Computed values

Within DFT (r2SCAN), corundum-type Mg4Ta2O9 is found to have a {0001} Wulff area fraction of 15.8 %.
AuZn5 (space group P-62m) was studied in DFT (r2SCAN), where its {0001} Wulff area fraction equals 25.4 %.
La4S3I (space group P6_3/mmc) was studied in DFT (r2SCAN), where its {0001} Wulff area fraction equals 41 %.
Sc6FeTe2 (space group P-62m) was studied in DFT (r2SCAN), where its {0001} Wulff area fraction equals 0.0 %.
Sc3S4 (space group P6_3/m) was studied in DFT (r2SCAN), where its {0001} Wulff area fraction equals 1 %.
Within DFT (r2SCAN), Sc3GeN2 (space group P6_3/mmc) is found to have a {0001} Wulff area fraction of 1.8 %.
Within r2SCAN+rVV10, Sc2GaS (space group P63/mmc) is found to have a {0001} Wulff area fraction of 0.0 %.
Sc4AlN3 (space group P6_3/mmc) was studied in DFT (r2SCAN), where its {0001} Wulff area fraction equals 13.5 %.
NdRh3B2 (space group P6/mmm) was studied in r2SCAN+rVV10, where its {0001} Wulff area fraction equals 0.0 %.
NbMo2O8 (space group P-3m1) was studied in DFT (r2SCAN), where its {0001} Wulff area fraction equals 59.5 %.
Within r2SCAN+rVV10, Sm10Sb3Te3 (space group P-62m) is found to have a {0001} Wulff area fraction of 4.8 %.
Within DFT (r2SCAN), Y3GaN2 (space group P6_3/mmc) is found to have a {0001} Wulff area fraction of 2.3 %.
Pt3B (space group P6_322) was studied in DFT (r2SCAN), where its {0001} Wulff area fraction equals 5.6 %.
Ga2Al4O9 (space group P-3c1) was studied in DFT (r2SCAN), where its {0001} Wulff area fraction equals 21.5 %.
Within r2SCAN+rVV10, CaLa2Te3 (space group P-3m1) is found to have a {0001} Wulff area fraction of 0.0 %.
Within r2SCAN+rVV10, Y10Tl3Sb3 (space group P-62m) is found to have a {0001} Wulff area fraction of 9.3 %.
BaPd3Cu2 (space group P6/mmm) (face: (0 0 1)) was studied in DFT (r2SCAN), where its {0001} Wulff area fraction equals 3 %.
Within DFT (r2SCAN), ThRh2In (space group P6_3/mmc) is found to have a {0001} Wulff area fraction of 0.2 %.
DyZn5 (space group P6/mmm) was studied in r2SCAN+rVV10, where its {0001} Wulff area fraction equals 8.8 %.
Within DFT (r2SCAN), NiAs-type IrSb is found to have a {0001} Wulff area fraction of 0.0 %.
Within r2SCAN+rVV10, NiAs-type ZrTe is found to have a {0001} Wulff area fraction of 2.3 %.
Within DFT (r2SCAN), LiEuCu2P2 (space group P-3m1) is found to have a {0001} Wulff area fraction of 16.6 %.
Within DFT (r2SCAN), HfTaGaC (space group P-3m1) is found to have a {0001} Wulff area fraction of 11.3 %.
Within DFT (r2SCAN), Ti3InC2 (space group P63/mmc) is found to have a {0001} Wulff area fraction of 29.6 %.
Within DFT (r2SCAN), Y2HfN3 (space group P-3m1) is found to have a {0001} Wulff area fraction of 0.0 %.
Ti8NH2 (space group P-3m1) was studied in DFT (r2SCAN), where its {0001} Wulff area fraction equals 12.9 %.
Within DFT (r2SCAN), Sc3GaN2 (space group P6_3/mmc) is found to have a {0001} Wulff area fraction of 6.7 %.